{"compound": "ordered AlP0.8As0.2", "space_group": "No. 44", "method": "PET-OMat-S+D3(BJ) (machine-learned potential)", "formation enthalpy [eV atom⁻¹]": -0.54}
{"compound": "GeSi6C", "space_group": "No. 156", "system": "(0001) in-plane biaxial strain of +0.5%", "method": "PBEsol", "lowest zone-center optical phonon frequency (negative if imaginary) [1/cm]": 62.13}
{"compound": "B2 AlRu", "space_group": "No. 221", "system": "+4.5% shear deformation between [001] and [110]", "method": "PET-MAD-S 1.6 (machine-learned potential)", "remark": "without LO-TO splitting", "highest phonon wavenumber at q = 0 (without LO–TO splitting) [1/cm]": 354}
{"compound": "ordered Hf0.5Zr0.5In0.5Al0.5", "space_group": "No. 99", "method": "HSEsol", "atomic volume [Å³ per atom]": 19.8}